formula  space group  case  functional  force from third-order IFCs as % of that from second-order IFCs at classical thermal displacements  percentage of the inverse lifetime of heat-carrying phonons due to four-phonon collisions  percentage contribution of tunneling to thermal conductivity
chalcopyrite P₂SnZn  -  calculated at 600 K  DFT-r2SCAN  24  27  1
SrRu2O6  P63/mcm  at 600 K  DFT-r2SCAN  23  10  10